CeScSi (I4/mmm) | r²SCAN | theoretical density: 4.77 g/cm3 | energy relative to competing phases: 4 meV atom⁻¹ | crystal binding energy relative to isolated atoms: 4.88 eV per atom | DOS(EF): 1.01 per eV per atom
Sr₃CuAg₂ intermetallic (Pnma, no. 62) | r2SCAN+rVV10 | theoretical density: 4.96 g/cm3 | energy relative to competing phases: 25 meV atom⁻¹ | crystal binding energy relative to isolated atoms: 2.88 eV per atom | DOS(EF): 0.48 per eV per atom
zirconium aluminum sulfide Zr₄Al₂S (C2/m, no. 12) | r²SCAN | theoretical density: 5.34 g/cm3 | energy relative to competing phases: 41 meV atom⁻¹ | crystal binding energy relative to isolated atoms: 5.53 eV per atom | DOS(EF): 0.63 per eV per atom
BaBPO5 (P3221) | r²SCAN | theoretical density: 4.18 g/cm3 | energy relative to competing phases: -24 meV atom⁻¹ | crystal binding energy relative to isolated atoms: 6.13 eV per atom
yttrium aluminum hydride Y₂AlH₂ (I4/mmm, no. 139) | r²SCAN | theoretical density: 4.13 g/cm3 | energy relative to competing phases: 2 meV atom⁻¹ | crystal binding energy relative to isolated atoms: 3.97 eV per atom | DOS(EF): 0.24 per eV per atom
Mg₂ZnSe₂S (Cmc2₁, no. 36) | r2SCAN+rVV10 | theoretical density: 3.57 g/cm3 | energy relative to competing phases: 44 meV atom⁻¹ | crystal binding energy relative to isolated atoms: 3.58 eV per atom
ordered Ta₀.₅Nb₀.₅Te₂ (P1, no. 1) | r2SCAN+D4 | theoretical density: 8.05 g/cm3 | energy relative to competing phases: 10 meV atom⁻¹ | DOS(EF): 0.37 per eV per atom
zirconium gold nitride Zr₃AuN (Cmcm, no. 63) | r²SCAN | theoretical density: 9.16 g/cm3 | energy relative to competing phases: -71 meV atom⁻¹ | crystal binding energy relative to isolated atoms: 6.19 eV per atom | DOS(EF): 0.63 per eV per atom
wakefieldite (YVO₄) | r2SCAN+U | theoretical density: 4.24 g/cm3 | energy relative to competing phases: -194 meV atom⁻¹ [measured: density 4.23 g/cm³ (single crystal, 300 K)]
Zr2Mn3Ir (R-3m) | r²SCAN | theoretical density: 9.13 g/cm3 | energy relative to competing phases: -28 meV atom⁻¹ | crystal binding energy relative to isolated atoms: 5.16 eV per atom | DOS(EF): 0.80 per eV per atom
Ho₅SbTe₅ (C2/m, no. 12) | r2SCAN+rVV10 | theoretical density: 7.84 g/cm3 | energy relative to competing phases: 2 meV atom⁻¹ | DOS(EF): 0.30 per eV per atom
Rb2MgSiTe4 (I-42m) | r2SCAN+rVV10 | theoretical density: 4.44 g/cm3 | energy relative to competing phases: -21 meV atom⁻¹ | crystal binding energy relative to isolated atoms: 3.17 eV per atom